Simulation summary

crystal  space group  system  theory  remark  ΔEf [eV]
Cs4PCl  Pmc21  neutral point defect Cl_P, 24-atom supercell, elemental reference states  PBE  -  -2.37
Li2Mg3As2Se  P4/mmm  neutral point defect v_Se, 32-atom supercell, elemental reference states  PET-MAD-S 1.6 (machine-learned potential)  -  3.97
HfTi3Si8  Amm2  neutral Ti vacancy (site 2 of 2), 36-atom cell, from the pure elements  LDA  doubtful: it includes the strain energy of another functional's geometry  3.20
HfTi2N3  Immm  neutral Hf-on-Ti antisite, 30-atom cell, from the pure elements  PET-MAD-S 1.6 (machine-learned potential)  -  0.15
Bi3SbTe6  -  neutral point defect v_Bi (site 1 of 3) in a sheet, 20-atom supercell, elemental reference states  r2SCAN  doubtful: it includes the strain energy of another functional's geometry  2.18
ordered Sn0.75Si0.25O2  Cmmm  neutral point defect v_O (next to 3 Sn), 24-atom supercell, elemental reference states  PBE  -  3.57
Ba2LaNbO6  C2/m  neutral O interstitial, 30-atom cell, from the pure elements  PBE  -  0.54
InGa3Te2S2  P3m1  neutral Ga vacancy (site 2 of 3), 32-atom cell, from the pure elements  LDA  doubtful: it includes the strain energy of another functional's geometry  2.30